Calculated properties

HSE06 with spin-orbit coupling gives Cu(NH₃)Cl (I2₁3, #199) a valley splitting at the valence band maximum (HSE06) of 0.000 meV, a Rashba character of the spin texture around the conduction band minimum in HSE06 of 0.00 % and a relative weight of the Rashba component in the HSE06 valence-band-edge spin texture of 0.00 %.

HSE06 with spin-orbit coupling gives LaP3O9 (C2221) a valley splitting at the valence band maximum (HSE06) of 0.000 meV, a Rashba character of the spin texture around the conduction band minimum in HSE06 of 0.00 % and a relative weight of the Rashba component in the HSE06 valence-band-edge spin texture of 0.00 %.